1. C, sheet, +0.5% uniaxial strain in its plane, at right angles to a shortest lattice vector: PBE (remark: doubtful: the k-mesh, or the interpolation on it, may be too coarse; without LO-TO splitting) top optical phonon 1578 cm⁻¹
2. hexagonal AgLaO2 in P6_3/mmc, #194, P = 10 GPa: SevenNet-l3i5 (machine-learned potential) volume 18.1 Å³ per atom
3. tetragonal SnWS4 in I-4, #82: PBEsol calculated band gap 0.60 eV
4. trigonal ordered Ge0.25Si0.75O2 in P3, #143: rigid-ion Morse (force field) volume 17.6 Å³ per atom
5. hexagonal SrO in P6_3/mmc, #194, input structure in space group P63/mmc: LDA energy of formation -3.03 eV per atom [experimental value: SrO (Fm-3m): formation enthalpy = -589.1 kJ/mol (298 K)]
6. ScGaO3 in R32: PBE mean electron mass 0.42 electron masses
7. tetragonal InGeSbTe4 in I-4m2, #119, P = 2 GPa: PBEsol volume 28.9 Å³ per atom
8. Li3Ru3PdO8 in R-3m: SCAN (remark: doubtful: the run may have ended in a false, metastable or unconverged electronic or spin state) density of states within about 0.4 eV of the Fermi level 0.692 states/eV per atom, largest spin moment on one atom 0.000 μB
9. rhombohedral FeOsLi2N6 in R-3, #148, P = 16 GPa: PBE volume 8.7 Å³ per atom
10. TaNb3CN3 in Pmm2: PBE volume 11.0 Å³ per atom
11. orthorhombic VNbO4 in Cmmm, #65, under biaxial strain of +2.25% in the (001) plane: optB86b-vdW (remark: not the ground state; doubtful) density of states within about 0.4 eV of the Fermi level 0.680 states/eV per atom
12. rhombohedral Co7Mo3W3 in R3m, #160: PBE (remark: doubtful: it includes the strain energy of another functional's geometry) energy of formation -0.02 eV per atom